[scalar-relativistic r²SCAN] Li–Co pair (neutral atoms, isolated), screened-to-unscreened ratio of the internuclear potential, for the lowest state found (remark: not checked against measurements): screening function (0.07 Å apart) = 0.603, screening function (0.1 Å apart) = 0.506, screening function (0.125 Å apart) = 0.444, screening function (0.15 Å apart) = 0.391, screening function (0.2 Å apart) = 0.304, screening function (0.25 Å apart) = 0.235
[rev-vdW-DF2] one Cr atom on free-standing monolayer 1H-TaS2 with O in place of one S of the upper face, where it lands from below (remark: the spin state depends on the k-mesh): Hirshfeld moment of Cr = 2.59 μB, net spin moment = 2.61 μB
[r²SCAN+rVV10] AlN:Mg,Ta (4.17 and 2.08 cat%, respectively), layered hexagonal structure with the layers fixed flat, fully relaxed Al₄₅Mg₂TaN₄₈ supercell, one special quasi-random structure: mean Bader charge of Al = 2.53 e, mean Bader charge of Mg = 1.71 e, mean Bader charge of Ta = 2.58 e, mean Bader charge of N = -2.49 e
[r²SCAN-D4//PBE0-D3(BJ)] the gas-phase reaction Cu(acac)2 → Cu(acac)(CH3) + CH3C(O)CHCO, acac: acetylacetonate (remark: not checked against measurements): reaction enthalpy at 298 K = 259.1 kJ/mol
[PBEsol] monoclinic (P21/c) HfO2, clamped to the polar phase's (011) plane at +3% biaxial strain, in its own lowest orientation (remark: not checked against measurements): shortest edge of the pseudocubic cell = 4.888 Å, middle edge of the pseudocubic cell = 5.039 Å, longest edge of the pseudocubic cell = 5.385 Å
[HSE06 at r²SCAN's lattice] 4H-SiC (P63mc), B on Si's site next to C on Si's site, 4H polytype, charge +1, C1 symmetry, local vibrational mode: the highest of 5 found about its light atoms, mainly a stretch of C-C (remark: the structure may be metastable in r2SCAN; the structure changed as it relaxed; further local modes may be missing): harmonic wavenumber = 1159 cm-1
[ωB97M-V//ωB97X-D3(BJ)] gas-phase dissociation Nb(NMe2)2⁺ → Nb(NMe2)⁺ + NMe2 (remark: not checked against measurements): dissociation energy at 0 K = 3.84 eV
[B2GP-PLYP-D3(BJ)//ωB97X-D3(BJ)] gaseous Y(MeCp)3, name: tris(methylcyclopentadienyl)yttrium (remark: not checked against measurements): vertical ionization energy = 6.82 eV, adiabatic ionization energy = 6.82 eV
[optB88-vdW//rev-vdW-DF2] breakdown of CCHCHCC(C)O already adsorbed on iridium (111) into CCHCHC* and CCO* (remark: not checked against measurements): reaction energy (each species adsorbed separately) = -0.40 eV
[harmonic transition-state theory on RPBE//rev-vdW-DF2] splitting of Ir(CH₂CHCH₂)₂(CH₂CHCH)* into Ir(CH₂CHCH₂)₂* + CH₂CHCH* on the mixed aluminum/iridium-terminated IrAl(110) surface: log10 of the forward rate constant in s⁻¹ (200 °C) = 8.0, log10 of the forward rate constant in s⁻¹ (300 °C) = 8.9, log10 of the forward rate constant in s⁻¹ (400 °C) = 9.6
[r²SCAN+rVV10] antipolar o-HfO₂ (Pbca) with Si substituted at 18.8% of the cation sites, fully relaxed Hf₂₆Si₆O₆₄ supercell, one special quasi-random structure: mean Bader charge of Si = 3.30 e, mean Bader charge of Hf = 2.73 e, mean Bader charge of O = -1.42 e
[r2SCAN] Sn at the coincidence interface of Al(111) with Al2-terminated α-Al2O3(0001), solute coverage 1 atom per 0.83 nm², 3:1 coincidence cell, 30° rotation, Al₂O₃ strained 2.8% and 2.8% (remark: this method missed its lab check; an idealized interface, with no sites tried inside the Al2O3; the interface's composition is only metastable; the fracture surfaces are metastable; the host has moments that may be an artifact; the conductor would break within itself first): Rice-Wang change in the work of separation per solute atom (negative if embrittling) (solute on the Al fracture surface) = -0.75 eV, change in the work of separation per area (solute on the Al fracture surface) = -0.14 J/m²
[a collision-limit estimate on PBE0-D3(BJ)] the gas-phase reaction [InMe2(NH2)]2 → 2 InMe2(NH2) (remark: not checked against measurements): log10 of an upper bound on the high-pressure rate constant in s⁻¹ (200 °C) = -1.4, log10 of an upper bound on the high-pressure rate constant in s⁻¹ (300 °C) = 2.5, log10 of an upper bound on the high-pressure rate constant in s⁻¹ (400 °C) = 5.2
[PBEsol + Boltzmann transport with a constant relaxation time] Ba₂Mg₃Si₄ (C2/m, monoclinic), geometry optimized at the r²SCAN level, axis convention b < a < c (remark: the same calculation in r2SCAN missed its lab check on Hall coefficients for a constant mean free path; a component's sign depends on the scattering that is assumed): ordinary weak-field Hall coefficient at 295 K (negative if electron-like) (averaged over directions) = 25.1 ×10⁻¹⁰ m³/C
[transition-state theory on rev-vdW-DF2//r²SCAN+rVV10] β-Si₃N₄(0001) with 6.0 × 10¹⁴ NH₂/cm² and 6.0 × 10¹⁴ NH/cm², etch step (*N)SiF3 + H2(g) → *NH + SiHF3(g) (H2 breaking the last Si-N back bond; once the site has reacted with 2 HF; the site also has a dative bond), periodic slab with a lateral area of 1.50 nm² (remark: r2SCAN+rVV10 missed its lab check on barriers; the reference surface relaxed to a lower form): log10 of the rate of crossing the barrier in s⁻¹ (from the gas at 1 Torr, per free site, 25 °C) = -28.1, log10 of the rate of crossing the barrier in s⁻¹ (from the gas at 1 Torr, per free site, 250 °C) = -14.6, log10 of the rate of crossing the barrier in s⁻¹ (from the gas at 1 Torr, per free site, 600 °C) = -7.4
[r2SCAN] near-interfacial V_O defect with one F atom added, a-HfO₂ on a-In₂O₃, within non-crystalline In₂O₃, 6.5 Å from interface no. 1 (remark: one site in one model; a lower structure may be missing; not checked against measurements): binding energy (positive if bound) relative to a free F atom (Fermi level at the VBM of amorphous In2O3) = 4.27 eV, binding energy (positive if bound) relative to a free F atom (Fermi level at mid-gap of amorphous In2O3) = 4.84 eV, binding energy (positive if bound) relative to a free F atom (Fermi level at the CBM of amorphous In2O3) = 5.40 eV
[optB88-vdW//rev-vdW-DF2] SiH3Cl adsorbed on Ni/Si-terminated NiSi(111) precovered with 2.6 Si per nm², 1.16 nm² cell (remark: the same calculation in rev-vdW-DF2 missed its lab check on clean surfaces): adsorption energy (negative if bound) = -0.41 eV, change in adsorption energy from the clean surface (positive if weaker) = 0.00 eV
[rev-vdW-DF2//r²SCAN+rVV10] H-passivated Si(001)-(2×1) with nonrebonded SB step edges, reaction Si2H6(g) + H* → Si2H5* + H2(g) (exchange with a surface group; the molecule's Si atom gives one of its own H atoms to the leaving group, and takes the surface's) at a surface Si atom at a step's edge, 4.73 nm² slab cell (remark: not checked against measurements): adsorption energy before reaction (negative if bound) = -0.32 eV, reaction energy (from the separated reactants to the separated products) = -0.17 eV, reaction energy (from the separated reactants to the adsorbed products, before desorption) = -0.21 eV, desorption energy of the gaseous product = 0.04 eV
[r2SCAN] wurtzite AlN with Zn on 12.5% of the cation sites and Zr on 12.5% of the cation sites, stress-free, one quasi-random Al36Zn6Zr6N48 cell, single domain (remark: not checked against measurements): elastic constant C11 = 336 GPa, elastic constant C12 = 143 GPa, elastic constant C13 = 118 GPa, elastic constant C33 = 276 GPa, elastic constant C44 = 100 GPa
[r²SCAN on r²SCAN+rVV10 geometries] OH-terminated amorphous InGaZnO₄ (6.9 OH nm⁻²), surface Zn atom (bonded to 4 O; 2.6 Å below the adsorbate-free surface's top heavy atom) beside intact adsorbed ZnCl2, areal coverage of 0.86 per square nanometer (remark: one small patch, and a learned potential made the glass; the surface is metastable, as it has a lower form; a bond of the surface opens): Bader charge of Zn (ground state) = 1.31 e, Bader charge of Zn (with the core hole, counting its charge) = 1.91 e
[rev-vdW-DF2] the reaction CH2CH* → C2H2* + H* on Al-terminated Al3Ti(110): C-H distance in the transition state (breaking bond) = 1.44 Å, magnitude of the transition state's imaginary frequency (rigid slab) = 754 cm-1, net Bader charge on the adsorbate in the transition state = -2.46 e, zero-point correction to the forward barrier = -0.13 eV
[LC-ωPBE-D3(BJ)/SMD//B3LYP-D4 with no outer waters] aqueous conversion of [Al(C5H8NO4)(OH)(H2O)4]⁺ (octahedral, singlet, ligand bound by 1 carboxyl O, protonated at amine N) to [Al(C5H8NO4)(OH)(H2O)3]⁺ (octahedral, singlet, ligand bound by 2 carboxyl O, protonated at amine N), balanced by liquid water; ligand, in any protonation state: L-glutamate (remark: not checked against measurements): standard Gibbs energy change at 25 °C = -0.4 kJ/mol
[PW6B95-D3(BJ)//ωB97X-D3(BJ)] gas-phase reaction Si(OCH3)3(CH2CH2CH3) + SiH(OSiH3)3 → SiH(OCH3)2(CH2CH2CH3) + Si(OCH3)(OSiH3)3, second reactant: a molecular model of a hydride; surface modeled: silica (remark: not checked against measurements): reaction enthalpy at 298 K = 4.5 kJ/mol
[transition-state theory on rev-vdW-DF2//r²SCAN+rVV10] pristine Cu(111), reaction Hf(NMe2)4 → C8H23HfN4* + H* (by C-H scission; Hf(NMe2)4 = tetrakis(dimethylamido)hafnium) at a full inhibitor layer of CF3COOH (bound by CF3COOH → C2O2F3* + ½ H2; 6.1 per nm²), 1.48 nm² slab cell, gas phase at 10 Pa (remark: not checked against measurements; a higher saddle may lie on the way; a surface atom is drawn up, over an unknown barrier; an unconfirmed saddle; the inhibitors move aside, over an unknown barrier; with estimated vibrations): log10 of the reaction probability per collision (250 °C) = -32.8